Calculated properties

Cs4PbF6 (space group R-3c); GGA-PBEsol; density 5.28 g/cm³
YZr2Re (space group Fm-3m, No. 225); r²SCAN; density 9.07 g/cm³; energy above competing phases 296 meV/atom; cohesive energy 5.64 eV/atom; states at Fermi level 1.24 per eV per atom
LaThBe4Si4 (space group P4/mmm, No. 123); r²SCAN; density 5.41 g/cm³; energy above competing phases 84 meV/atom; cohesive energy 4.72 eV/atom; states at Fermi level 0.38 per eV per atom
CaO2 (space group Cmce, No. 64); r²SCAN; density 3.18 g/cm³; energy above competing phases 32 meV/atom; cohesive energy 4.72 eV/atom [experiment: CaO2 (I4/mmm): density = 3.23 g/cm³]
Na3MgPd2Hg4 (space group P4/mbm, No. 127); GGA-PBEsol; density 8.65 g/cm³; states at Fermi level 0.28 per eV per atom
SbOBr (space group C2/m, No. 12); r²SCAN+D4; density 5.00 g/cm³; energy above competing phases 8 meV/atom
Ca5Si2N6 (space group C2/m); r²SCAN; density 3.08 g/cm³; energy above competing phases -34 meV/atom; cohesive energy 5.08 eV/atom
Li5AuN2 (space group P-3m1, No. 164); r²SCAN; density 4.77 g/cm³; cohesive energy 3.03 eV/atom
Ti2ReIr (space group Fm-3m, No. 225); r²SCAN; density 13.30 g/cm³; energy above competing phases -98 meV/atom; cohesive energy 6.85 eV/atom; states at Fermi level 0.18 per eV per atom
NaBi2InS4 (space group Imma, No. 74); r²SCAN+rVV10; density 5.80 g/cm³; energy above competing phases 106 meV/atom; cohesive energy 3.29 eV/atom; states at Fermi level 0.02 per eV per atom
TlSbTe2 (space group R-3m); r²SCAN+rVV10; density 7.22 g/cm³; energy above competing phases -27 meV/atom; cohesive energy 2.76 eV/atom [experiment: density = 7.26 g/cm³]
CoNiP (space group F-43m, No. 216); r²SCAN; density 7.18 g/cm³; energy above competing phases -16 meV/atom; cohesive energy 4.76 eV/atom; states at Fermi level 0.41 per eV per atom
α-ZrI2; r²SCAN+rVV10; density 5.94 g/cm³; energy above competing phases -58 meV/atom; cohesive energy 4.01 eV/atom
Y6Ir2Br7 (space group C2/m, No. 12); GGA-PBEsol; density 5.96 g/cm³; states at Fermi level 0.43 per eV per atom
MgHfF6 (space group R-3, No. 148); r²SCAN; density 4.37 g/cm³; energy above competing phases -10 meV/atom; cohesive energy 5.66 eV/atom
AuBr3 (space group I4/mcm, No. 140); r²SCAN+rVV10; density 5.83 g/cm³; cohesive energy 2.20 eV/atom